r2SCAN+rVV10 gives monoclinic scandium aluminate (No. 8) an average electron effective mass of 2.15 mₑ.

PBEsol+D3 gives monoclinic ordered NaBiS1.5Te0.5 (No. 8) (+1.6% strain applied along the [100] axis) an average electron effective mass of 0.21 mₑ.

DFT (PBEsol) gives tetragonal Ba2SnZrO6 (No. 123) an average electron effective mass of 0.31 mₑ.

LAK predicts that monoclinic lithium niobate (No. 12) (remark: doubtful) has an average electron effective mass of 1.36 mₑ.

r2SCAN meta-GGA predicts that rhombohedral YScIn2N4 (No. 166) (R-3m chemical order, 33% hetero-pairs) has an average electron effective mass of 0.43 mₑ.

PBEsol+D3(BJ) predicts that Ag2ClI (R-3m) has an average electron effective mass of 0.18 mₑ.

PBE+D3(BJ) gives hexagonal ordered W0.5Mo0.5S2 (No. 187) (under an applied pressure of 1.5 GPa) an average electron effective mass of 0.52 mₑ.

DFT (PBEsol) gives rhombohedral ordered Li0.5Na1.5O (No. 166) an average electron effective mass of 0.33 mₑ.